DFT results

Crystal & Case & Method & Remark & Result \\
\hline
non-crystalline HfO$_2$ carrying 6.7 fluorine atoms per nm² of surface & surface F atom (bonded to Hf, and to Hf of the adsorbate; 1.9 Å below the adsorbate-free surface's top heavy atom) beside intact adsorbed HfCp(NMe2)3, coverage 0.84 per nm² & HSE06 ΔSCF on r²SCAN+rVV10 geometries & its lab check passed, but had no case like this; one small patch, and a learned potential made the glass; the surface is metastable, as it has a lower form & F 1s binding energy (referenced to the vacuum level of the adsorbate-free surface, calibrated to one measured line) 691.27 eV \\
the reactant complex of the gas-phase protolysis WO(NH2)3Cl + NH3 → WO(NH2)4 + HCl & singlet & ωB97X-D3(BJ) & - & H–Cl distance (bond formed in the reaction) 2.88 Å; MBO of the H–Cl bond that forms in the reaction 0.00 \\